Simulation summary

When initially bare amorphous HfO2, after replacing 0.8 O per nm² by 2 Cl each (1.20 nm² cell) is calculated with r2SCAN+rVV10 (remark: one patch of a glass that a learned potential made), the number of broken back bonds per cell is 0.0. We ran r2SCAN+rVV10 on the initially clean α-MoO<sub>3</sub>(010) surface after adsorption of 10.8 HF molecules per nm² (1.29 nm² supercell) (remark: a rebuilt layer, which a real surface needn't reach; the slab may be too thin) and found that its number of broken back bonds per cell is 10. We ran r2SCAN+rVV10 on fluorinated rutile SnO<sub>2</sub>(110) (4.7 terminal F/nm², 4.7 bridging F/nm²) after replacement of 0.8 O/nm² with 2 F each (1.29 nm² supercell) (remark: a rebuilt layer, which a real surface needn't reach; sensitive to the slab's thickness) and found that its number of broken back bonds per cell is 3. When bare Ir(100) following hydrogen adsorption, 10.2 × 10¹⁴ cm⁻² H added (1.18 nm² supercell) is calculated with r2SCAN+rVV10, the number of broken back bonds per cell is 0.0.